First-principles data

crystal & symmetry & system & method & remark & electron-phonon resistivity at 300 K [μΩ·cm] \\
\hline
Ti6InSi & P-6m2 & - & DFT (r2SCAN) & - & 122.8 \\
SrHfAu2Ga2 & P-6m2 & - & DFT (r2SCAN) & - & 21.6 \\
LaCuGe2Si & I4mm & - & DFT (PBEsol) & - & 17.1 \\
V2MoCu & Fm-3m, #225 & - & DFT (PBEsol) & doubtful & 55.4 \\
BaSrCuGa & R3m, #160 & - & DFT (r2SCAN) & doubtful & 92.0 \\
HfTaAg & P4/nmm, #129 & - & DFT (r2SCAN) & - & 29.2 \\
IrLiIn2 & Fm-3m, #225 & keeping the IrRhIn2 lattice & DFT (PBEsol) & - & 8.3 \\
Y3RhAl3Sn2 & P-62m, #189 & - & DFT (PBEsol) & - & 31.8 \\
TiVCu2Ge4 & P4mm, #99 & - & DFT (r2SCAN) & - & 36.8 \\
Hf2CuGa & Fm-3m, #225 & - & DFT (r2SCAN) & - & 43.3 \\
BaLaCd2Sn2 & P-3m1, #164 & - & DFT (r2SCAN) & doubtful: it relaxed to a cell whose proportions differ from the given one's by over 8% & 123.2 \\
MgYCu2 & Fm-3m, #225 & keeping the MgYAu2 lattice & DFT (PBEsol) & - & 39.9 \\
MgScZr & P4/nmm & - & DFT (PBEsol) & - & 40.1 \\
Ca3ZnAl3Cd2 & P-62m, #189 & - & DFT (r2SCAN) & - & 20.5 \\
Y3PtAl3Sn2 & P-62m & on the lattice of Y3CoAl3Sn2 & DFT (r2SCAN) & - & 56.1 \\
ZrVB4 & P6/mmm, #191 & 1:1 superlattice & DFT (PBEsol) & doubtful: two programs disagree under PBEsol & 8.3 \\
Pt3Pd5 & R-3m & - & DFT (PBEsol) & - & 9.5 \\
Hf2CuB2 & Cmmm & - & DFT (r2SCAN) & - & 20.2 \\
W2NbB2 & P4/mbm, #127 & - & DFT (r2SCAN) & - & 29.5 \\
IrIn2 & I4/mcm, #140 & - & DFT (PBEsol) & - & 17.6 \\
HfVB2 & Amm2, #38 & - & DFT (PBEsol) & - & 15.4 \\
La2C & P-3m1, #164 & - & DFT (PBEsol) & - & 43.0 \\
ScTiB4 & P6/mmm, #191 & 1:1 superlattice & DFT (PBEsol) & doubtful: two programs disagree under PBEsol & 6.5 \\
ZrTa5C6 & P-3m1 & - & DFT (PBEsol) & - & 19.6 \\
LaPdIn3 & I4mm, #107 & - & DFT (r2SCAN) & - & 28.3 \\
Ru2PtCuAl4 & C222 & - & DFT (PBEsol) & - & 35.8 \\
ZrRuCuZn & Pmmm & - & DFT (PBEsol) & - & 28.8 \\
ZrPd2Cu & I4/mmm & - & DFT (PBEsol) & - & 10.2 \\
ordered RuGe0.4Si0.6 & P4/mmm, #123 & - & DFT (PBEsol) & - & 5.2 \\
LaW2Al4 & I4/mmm, #139 & - & DFT (PBEsol) & - & 29.7 \\
La2LuNi2 & Cmmm, #65 & - & DFT (r2SCAN) & - & 68.4 \\
Ni2PdSn & P4/mmm, #123 & - & DFT (PBEsol) & doubtful & 38.0 \\